Within DFT-r2SCAN, Ba2Pd2In (space group Fdd2) is found to have an E_f of -0.6 eV per atom.

Within r²SCAN+rVV10, AuBi2 (space group Pa-3) is found to have a modulus of elasticity in shear of 19.6 GPa, an elastic modulus of 54.1 GPa, a Poisson ratio of 0.38, a volumetric mass density of 12.3 g/cc, a bulk modulus B of 74.6 GPa and a universal anisotropic index of 0.22.

Within DFT-r2SCAN, Al4Au3Sr2Zn (space group P-4m2) is found to have a width of the hyperbolic region of 0.00 eV and a mean imaginary dielectric constant ε₂ due to interband transitions at wavelengths of 800 to 2500 nm of 32.

Within DFT-r2SCAN, Fe2IrRh (space group P4/mmm) is found to have an E_f of -0.2 eV per atom.

Ga5IrLa (space group P4/mmm) was studied in DFT-r2SCAN, where its mean Bader charge on lanthanum atoms equals 1.28 e, its mean Bader charge on iridium atoms equals -1.42 e and its mean Bader charge on gallium atoms equals 0.03 e.

Within DFT-r2SCAN, Fe3CuSb12 (space group R-3) is found to have a volume of 24 Å^3/atom.

Within DFT-HSE06, AgF6Fr2Ir (space group Fm-3m) is found to have a calculated energy gap of 3.5 eV.

C20H13Br2P (space group P-1) was studied in r²SCAN+rVV10, where its minimum carbon–hydrogen bond distance d_min equals 1.08 Å, its shortest C–C bond length equals 1.35 Å, its minimum carbon–phosphorus bond distance d_min equals 1.81 Å and its minimum carbon–bromine bond distance d_min equals 1.90 Å.

Within r²SCAN+rVV10, La8P4Se3 (space group C2/m) is found to have a volume of 29 Å^3/atom.

CaSn2 (space group Cmmm) was studied in DFT-r2SCAN, where its average volume of calcium atoms by Bader partitioning equals 14.8 Å3 and its average volume of tin atoms by Bader partitioning equals 33.2 Å3.

TeO2 (space group C2) was studied in r²SCAN shifted to the HSE06 gap, where its refractive index along the b axis at 589 nm equals 2.03, its RI at 589 nm (vibration direction 35° from a) equals 2.16 and its n at 589 nm along the indicatrix axis 40° from the crystallographic c axis equals 2.30. Experimentally, TeO2 (phase not stated) has a refractive index of 2.18 (in the basal plane, n_infinity, electronic long-wavelength limit).

Ga2PdPt2Y (space group P-3m1) was studied in DFT-r2SCAN, where its principal EFG component V_zz at the Ga site equals 9.29 ×10²¹ V/m², its asymmetry parameter of the electric field gradient at Ga equals 0.00, its size of the Ga NMR quadrupolar coupling C_Q equals 38.4 MHz and its maximum gallium nuclear quadrupole resonance (NQR) frequency equals 19.2 MHz.

FeMn3N (space group Cmmm) was studied in DFT-r2SCAN, where its manganese 3d density of states at the Fermi energy per eV per manganese atom equals 0.42, its iron 3d density of states at the Fermi energy per eV per iron atom equals 0.67 and its nitrogen 2p density of states at the Fermi energy per eV per nitrogen atom equals 0.19.

Cl8Cu2KMn (space group P-1) was studied in r²SCAN+U+rVV10, where its conduction-band effective mass equals 3.20 m_e.

Within DFT-r2SCAN, Ti6GaSb (space group Amm2) is found to have a titanium 3d density of states at the Fermi energy per eV per titanium atom of 0.79, a gallium 4s density of states at the Fermi energy per eV per gallium atom of 0.007, a gallium 4p density of states at the Fermi energy per eV per gallium atom of 0.21, an antimony 5s density of states at the Fermi energy per eV per antimony atom of 0.006 and an antimony 5p density of states at the Fermi energy per eV per antimony atom of 0.078.

Within DFT-r2SCAN, Y2MgIr2 (space group Immm) is found to have a wavelength of the dip in R(λ) of 470 nm and a R at the reflectance dip of 44 %.

AlBrCl4Pb (space group C2/m) was studied in r²SCAN+rVV10, where its hole effective mass at 2° from the c axis equals 1.4 m_e, its hole mass along the b-axis equals 1.5 m_e and its hole effective mass at 2° from the normal to the bc plane equals 10 m_e.

Within DFT-r2SCAN, Au3Ga5Y2 (space group P-4m2) is found to have a C_abs/V of a small sphere in water (400–700 nm) of 15 μm²/μm³ and a C_abs/V of a small sphere in water (700–1350 nm) of 6.5 μm²/μm³.

Within DFT-r2SCAN, LaPPtRh (space group P4/nmm) is found to have a C_abs/V of a small sphere in water (400–700 nm) of 11 μm²/μm³ and a C_abs/V of a small sphere in water (700–1350 nm) of 7.9 μm²/μm³.

CuMg14Zr (space group P-6m2) was studied in DFT-r2SCAN, where its electronic density of states at the Fermi level N(E_F) equals 0.39 per eV per atom.

Within DFT-r2SCAN, Au6Ca2Zn3 (space group R-3c) is found to have a minimum gold–zinc bond distance d_min of 2.59 Å and a minimum calcium–gold bond distance d_min of 3.17 Å.

Ca2Ge3MgPd4 (space group P-4m2) was studied in DFT-r2SCAN, where its electronic density of states at the Fermi level N(E_F) equals 0.51 per eV per atom.

Within DFT-r2SCAN, Cu2IrNi2Zn2 (space group C2/m) is found to have a bulk elastic modulus of 185 GPa.

Within DFT-r2SCAN, F6InP (space group R-3m) is found to have a principal EFG component V_zz at the F site of 18.7 ×10²¹ V/m² and an asymmetry parameter of the electric field gradient at F of 0.08.

Within DFT-r2SCAN, BaLaNbO6Sr (space group P222) is found to have a minimum niobium–oxygen bond distance d_min of 1.99 Å, a minimum lanthanum–oxygen bond distance d_min of 2.36 Å, a minimum strontium–oxygen bond distance d_min of 2.50 Å and a minimum barium–oxygen bond distance d_min of 2.70 Å.

K2BiAlTe4 (space group I-42m) was studied in r²SCAN+rVV10 shifted to the HSE06 gap, where its n(E ⊥ c) at 589 nm equals 3.24 and its refractive index along the c axis at 589 nm equals 3.81.

C7H10Cl2F6N3O4P3 (space group P21) was studied in r²SCAN+rVV10, where its average volume of carbon atoms by Bader partitioning equals 6.6 Å3, its average volume of hydrogen atoms by Bader partitioning equals 6.1 Å3, its average volume of phosphorus atoms by Bader partitioning equals 3.6 Å3, its average volume of oxygen atoms by Bader partitioning equals 14.5 Å3, its average volume of nitrogen atoms by Bader partitioning equals 18.1 Å3 and its average volume of chlorine atoms by Bader partitioning equals 30.9 Å3.

Within r²SCAN+rVV10, CsDyS2 (space group P63/mmc) is found to have an average volume of cesium atoms by Bader partitioning of 34.7 Å3, an average volume of dysprosium atoms by Bader partitioning of 15.9 Å3 and an average volume of sulfur atoms by Bader partitioning of 31.6 Å3.

Within DFT-r2SCAN, Au5Ga4 (space group I4/m) is found to have a spectral reflectance R(λ) at 450 nm of 64 %, a spectral reflectance R(λ) at 550 nm of 65 %, a spectral reflectance R(λ) at 633 nm of 67 % and a spectral reflectance R(λ) at 650 nm of 67 %.

Within DFT-r2SCAN, Ni7Cu3 (space group C2/m) is found to have a ρλ along the worst axis of 10.1 ×10⁻¹⁶ Ω m² and a transport spin polarization P_t of 53 %.

FeMgMnO4 (space group P4122) was studied in DFT-HSE06, where its magnitude of the largest Fe magnetic moment within atomic spheres equals 3.83 μB, its magnitude of the largest Mn magnetic moment within atomic spheres equals 3.29 μB and its magnitude of the largest O magnetic moment within atomic spheres equals 0.13 μB.

Os3Re (space group P63/mmc) was studied in DFT-r2SCAN, where its color coordinate L* equals 77, its redness (a*) equals 1, its yellowness (b*) equals -7 and its C* (CIELAB color) equals 7.